DFT results

Formula; Space group; System; Functional; Remark; Result; experimental value
monoclinic Sc5AsTe5; C2/m, No. 12; (100)-oriented surface, 12.0 Å film; r2SCAN+SOC; doubtful: it includes the strain energy of another functional's geometry; surface formation energy 0.97 J/m2; -
tetragonal CuIr4; I4/m, No. 87; -; DFT (PBEsol); -; electronic density of states near the Fermi level (within about 0.2 eV) 0.863 states/eV per atom; -
Ir; -; thin film exposing the (0001) face, about 13 Å thick, with Pd for the outermost Ir; TASK; -; electronic density of states near the Fermi level (within about 0.2 eV) 1.244 states/eV per atom; -
monoclinic TiZrC; C2/m, No. 12; (110)-oriented surface, 12.2 Å film; DFT (r2SCAN); -; electronic density of states near the Fermi level (within about 0.2 eV) 0.765 states/eV per atom; -
orthorhombic InSc2Mg; Pmmm, No. 47; -; r2SCAN+SOC; -; electronic density of states near the Fermi level (within about 0.4 eV) 0.827 states/eV per atom; -
orthorhombic ZnCd3Se4; Amm2, No. 38; V_Se^× (next to 2 Cd and 2 Zn), 32-atom cell, from the pure elements; DFT (PBEsol); -; formation energy 2.94 eV; -
chalcopyrite GaInSb2; -; -; hybrid DFT (HSE06); -; calculated bandgap 0.46 eV; Ga0.5In0.5Sb (alloy, F-43m): band gap = 0.43 eV
monoclinic In2Al6As6BiSb; Cm, No. 8; -; DFT (PBEsol); -; calculated bandgap 0.00 eV; -
tetragonal Pt2FeTa; I4/mmm, No. 139; (100)-oriented surface, 3.8 Å film; HISS; doubtful: it includes the strain energy of another functional's geometry; surface formation energy 2.65 J/m2; -
tetragonal Mg2SiTe4; I-42m, No. 121; Si_Te^×, 56-atom cell, from the pure elements; MACE-MPA-0 (machine-learned potential); -; formation energy 2.37 eV; -
Pt3ZrTeSe7; P3m1; P substituting for Se (site 7 of 7), 1 in 21; PET-MAD-S 1.6 (machine-learned potential); doubtful: it includes the strain energy of another functional's geometry; energy of substitution 0.48 eV; -
monoclinic Ga4In3ScO12; C2/m, No. 12; -; r2SCAN+D3(BJ); doubtful: it includes the strain energy of another functional's geometry; heat of formation -2.25 eV/atom; -